DFT results

## NbMnLaBaO6 [No. 1]
r²SCAN+U and HSE06 results
remark: signs depend on the cell's orientation
piezoelectric stress coefficient e21: -0.02 C m⁻²
piezoelectric stress coefficient e22: 1.10 C m⁻²
piezoelectric stress coefficient e23: 0.36 C m⁻²
piezoelectric stress coefficient e24: -0.13 C m⁻²
piezoelectric stress coefficient e25: 0.03 C m⁻²
piezoelectric stress coefficient e26: 0.07 C m⁻²

## magnesium cadmium telluride MgCd3Te4 [No. 38]
r²SCAN+rVV10 and r²SCAN results
remark: signs depend on the cell's orientation
piezoelectric stress coefficient e15: 0.10 C m⁻²
piezoelectric stress coefficient e24: -0.11 C m⁻²
piezoelectric stress coefficient e31: 0.11 C m⁻²
piezoelectric stress coefficient e32: -0.11 C m⁻²
piezoelectric stress coefficient e33: -0.01 C m⁻²

## SrAl2P2O8F2 [No. 19]
r2SCAN results
remark: signs depend on the cell's orientation
piezoelectric stress coefficient e14: -0.81 C m⁻²
piezoelectric stress coefficient e25: -0.05 C m⁻²
piezoelectric stress coefficient e36: 0.02 C m⁻²

## magnesium zinc telluride MgZnTe2 [No. 8]
r²SCAN+rVV10 and r²SCAN results
remark: signs depend on the cell's orientation
piezoelectric stress coefficient e31: -0.07 C m⁻²
piezoelectric stress coefficient e32: 0.03 C m⁻²
piezoelectric stress coefficient e33: 0.06 C m⁻²
piezoelectric stress coefficient e35: 0.00 C m⁻²

## GaInZnTe2Se2 [No. 1]
r²SCAN+rVV10 and r²SCAN results
remark: signs depend on the cell's orientation
piezoelectric stress coefficient e31: -0.04 C m⁻²
piezoelectric stress coefficient e32: 0.04 C m⁻²
piezoelectric stress coefficient e33: -0.01 C m⁻²
piezoelectric stress coefficient e34: 0.01 C m⁻²
piezoelectric stress coefficient e35: -0.04 C m⁻²
piezoelectric stress coefficient e36: 0.17 C m⁻²

## AgZn2AlSe4 [I-42m]
r2SCAN results
remark: signs depend on the cell's orientation
piezoelectric stress coefficient e14: -0.10 C m⁻²
piezoelectric stress coefficient e36: -0.01 C m⁻²

## Al2Ag2SeS3 [No. 5]
r2SCAN results
remark: signs depend on the cell's orientation
piezoelectric stress coefficient e34: -0.21 C m⁻²
piezoelectric stress coefficient e36: -0.19 C m⁻²

## hafnium nickel antimonide Hf3Ni4Sb4 [No. 121]
r2SCAN results
remark: signs depend on the cell's orientation
piezoelectric stress coefficient e14: 0.02 C m⁻²
piezoelectric stress coefficient e36: 0.06 C m⁻²